DFT results

At the r²SCAN level, tetragonal Sr2RhH5 [I4mm] shows a cell volume per atom of 14 Å3/atom.
According to HSE06, rhombohedral K3Cu3Sb2 [R-3m] has a cell volume per atom of 29 Å3/atom.
At the r2SCAN+rVV10 level, trigonal RbK3Pt2C4 [P-3m1] shows a cell volume per atom of 24 Å3/atom.
At the r2SCAN+U level, monoclinic MnNbO4 [Pc] shows a cell volume per atom of 11 Å3/atom.
According to r²SCAN, orthorhombic dibarium ferrite (Ba2Fe2O5) [Pbam] has a cell volume per atom of 14 Å3/atom.
According to r2SCAN+U, hexagonal FeRhO3 [P6_3/mmc] has a cell volume per atom of 11 Å3/atom.
At the r2SCAN+rVV10 level, rhombohedral Sc2ZrAs2Se2 [R-3m] shows a cell volume per atom of 23 Å3/atom.
According to r²SCAN, monoclinic NaGaCr2O8 [C2/m] has a cell volume per atom of 13 Å3/atom.
According to r²SCAN, tetragonal BaAl2ThO6 [P4/mmm] has a cell volume per atom of 11 Å3/atom.
At the PBE level, RhTe6Br3 [R-3c] shows a cell volume per atom of 35 Å3/atom.
At the r2SCAN+rVV10 level, cubic perovskite caesium tantalate shows a cell volume per atom of 14 Å3/atom.
At the HSE06+D3 level, orthorhombic HfSCl [Pmmn] shows a cell volume per atom of 21 Å3/atom.
At the HSEsol level, rhombohedral Cu2Mg2Se2S [R3m] shows a cell volume per atom of 17 Å3/atom.
At the PBE level, monoclinic Ba2Y2S5 [C2/m] shows a cell volume per atom of 30 Å3/atom.
At the r2SCAN+U level, tetragonal MnAs2O4 [P4_2/mbc] shows a cell volume per atom of 15 Å3/atom.
At the r²SCAN level, tetragonal Ba8MnGe [P4/nmm] shows a cell volume per atom of 57 Å3/atom.